DFT results

Calculations on monoclinic Ca2Ru2Al2B in C2/m, no. 12 with r2SCAN yield a density of 4.27 g/cm³, an energy above competing phases of 114 meV/atom, a cohesive energy of 4.69 eV/atom and a states at Fermi level of 0.39 per eV per atom. With HSE06, we obtain for triclinic Lu3GeV8O24 in P1, no. 1 a calculated band gap of 2.32 eV. With r2SCAN, we obtain for a (001)-oriented tetragonal CaNi2As2 surface in I4/mmm, no. 139 (spin-unpolarized) a surface energy of 0.88 J/m². Calculations on monoclinic yttrium borate with r²SCAN+U, at the ground state's structure yield an estimated depth of Ce³⁺'s 5d level below the conduction band of 0.93 eV. Calculations on trigonal Cs6CaV2O8Te in P-3m1, no. 164 with r2SCAN yield a shear modulus of 10 GPa and a Young's modulus of 27 GPa. Calculations on a (100)-oriented tetragonal Na2GaAlO4 surface in I-4, no. 82 with r2SCAN yield a surface energy of 1.44 J/m². With r2SCAN, we obtain for the (0001) surface of Ba7Ta6O21 in R-3m (slab: large) an adsorption energy of H by r2SCAN of 0.57 eV. With RPBE, we obtain for a (001)-oriented monoclinic Ti2Rh3Ga surface in C2/m, no. 12 an adsorption energy of CO by RPBE of -0.97 eV. With r2SCAN, we obtain for the (100) surface of Hf6Zn6N in Fd-3m a surface energy of 1.92 J/m². Calculations on triclinic Na8(O2)(OH)6 in P-1, no. 2 with HSE06 yield a calculated least direct gap of 4.29 eV. Calculations on trigonal CsY21Ni14Si14Cl14 in P-3, no. 147 with r²SCAN+rVV10 yield a share of the equilibrium shape on its main form of face of 86 %, a flatness of the equilibrium shape of 11.47, an elongation of the equilibrium shape of 1 and a sphericity of the equilibrium shape of 0.41. Experiment gives Na2MoO4 (Fd-3m) an optical gap of 4.57 eV (absorption edge from [F(R)hv]^2 plot, UV-Vis diffuse reflectance). Calculations on orthorhombic sodium molybdate (Na2MoO4) in Pnma, no. 62 with r2SCAN yield a calculated band gap of 4.88 eV.